We ran HSE06 on Si7C [Pmm2] and found that its calculated energy band gap is 0.21 eV.
When CGeSiSn [P3m1] (at 15 GPa) is calculated with PBEsol, the volume per atom is 16.3 A^3/atom.
We ran rigid-ion Morse (force field) on ordered Mg0.5Zn0.5O [Pmn2_1] (+0.8% biaxial strain in the (001) plane) and found that its volume per atom is 12.4 A^3/atom.
We ran LDA on Ge8Pb3Si5 [R3m] and found that its calculated energy band gap is 0.00 eV.
When Cl4H2KTl [I422] is calculated with PBEsol, the orientationally averaged effective hole mass (harmonic average) is 0.658 mₑ, the VRH shear modulus G is 7.98 GPa, the E_VRH is 20.81 GPa, the elastic stiffness constant C11 is 30.93 GPa and the elastic stiffness constant C12 is 17.37 GPa.
When BrCl2HRb4 [P2/m] (-1% uniaxial strain along [100]) is calculated with HSE06, the length of lattice vector a is 8.050 Å, the b is 4.712 Å, the c-axis lattice parameter is 8.178 Å, the density ρ is 2.801 g/cm3, the nearest-neighbor distance averaged over all atoms is 3.273 Å and the d_min(Cl–first shell) is 3.260 Å.
We ran SevenNet-0 (machine-learned potential) on Cd3SeTe3Zn [R3m] and found that its volume per atom is 33.0 A^3/atom.
When B19 PtV [Pmma] (-0.8% uniaxial strain along [010]) is calculated with LDA, the average DOS within approximately ±0.2 eV of the Fermi level is 0.982 states/eV per atom and the Fermi velocity averaged over the Fermi surface is 3.171 10⁵ m/s.